Computed values

Substitutional hafnium on the aluminum site (HfAl) in cubic Al2 Pt1 [#225] was studied in DFT (r2SCAN), where its q_Bader(Hf) equals 1.76 e, its local magnetic moment on Hf equals 0 Bohr magnetons, its defect relaxation volume equals 8.7 Å^3, its shortest Hf-Pt interatomic distance equals 2.61 Å and its shortest Hf-Al interatomic distance equals 3.04 Å.
An O atom (bonded to 2 In and 1 Ga; 3.66 Å from the defect) at interstitial H (charge +1; as a hydroxyl; nearest metals Ga at 2.3 Å, Ga at 2.5 Å, In at 2.5 Å, Ga at 2.6 Å and Ga at 3.0 Å) in amorphous In-Ga-O with In:Ga = 1:5 was studied in DFT (r2SCAN) (remark: not checked against measurements; a learned potential made the glass; without the cell's charged background, about 0.2 eV higher per unit of positive charge; with the core hole its sign may differ), where its initial-state chemical shift of the O 1s binding energy from its mean in the defect-free film equals -0.05 eV and its ΔEB(O 1s, initial state) with respect to the same site in the defect-free cell equals -0.04 eV.
Within ωB97M-V//ωB97X-D3(BJ), the gas-phase dissociative electron attachment e⁻ + Sc(NEtMe)2(OH) → Sc(NEtMe)(OH) + NEtMe⁻ (remark: not checked against measurements) is found to have a thermochemical threshold Eth(0 K) of 3.14 eV.
Zn2SnO4 (P4122) with Ti on 3.12% of the Zn sites (7.7×10²⁰ cm⁻³) (periodic array of neutral dopants, site beside 6 O, at the undoped r2SCAN lattice, no spin-orbit coupling) was studied in TASK on r2SCAN geometries (remark: the same calculation in HSE06 missed its lab check), where its computed band-gap change ΔEg for jellium electron doping of the pure host to the same carrier concentration equals -0.028 eV, its blue shift of the absorption edge of the undoped host at the same electron concentration in jellium equals 0.858 eV, its conductivity effective mass of the undoped host with an equal electron concentration in jellium equals 0.414 m0 and its unscreened plasma frequency of the undoped host with the same number of electrons in a jellium background equals 1.60 eV.
The carbon-tin pair (CO–SnHf) in monoclinic HfO2 (at the O site with 3 Hf neighbors (average distance 2.08 Å), spin moment 1 μB in the +3 charge state and 0 μB in the +2 charge state) was studied in r2SCAN + one-dimensional multiphonon theory with HSE06 coupling (remark: it has rearranged away from the named sites; one charge is never the lowest (negative U); other routes probably dominate; such values missed their lab check badly, and real capture can be far faster), where its σn(T = 300 K) for direct multiphonon capture of an electron at a defect of charge +3 equals 3.4e-20 cm².
layered hexagonal (held flat) AlN with Zn on 16.7% of the cation sites and Hf on 16.7% of the cation sites (clamped to the wurtzite phase's (0001) plane at -2% biaxial strain, one quasi-random Al32Zn8Hf8N48 cell) was studied in r2SCAN+rVV10, where its effective coordination number of aluminum equals 3.3, its mean bond length around Al equals 1.798 Å, its effective coordination number of zinc equals 3.1, its mean bond length around Zn equals 1.893 Å, its effective coordination number of hafnium equals 4.0 and its mean bond length around Hf equals 2.005 Å.
Within r2SCAN on r2SCAN+rVV10 geometries, intact adsorbed ZrCp(NMe2)3 on uncovered (111) face of CoSi2 with a terminal silicon–cobalt–silicon trilayer (adsorbate coverage of 0.91 per nm²) (remark: partly dissociated, with a bond stretched by over 18%) is found to have a work function with the adsorbate present of 4.23 eV.
The band of the Mo-Cl stretch of Cl bonded to Mo (mixed with the skeletal bend at Mo bonded to three Cl and two O; one mode per cell) at the reacting site before the step O-MoOCl3* + H2S → O-MoOCl2(SH)* + HCl (earlier: MoOCl4 binds at O-H and loses Cl as HCl) on α-cristobalite SiO2(101) with 4.9 single silanols per nm² (1.6 nm² cell) was studied in DFT (PBEsol), where its avg. bond length (stretching bonds) equals 2.313 Å.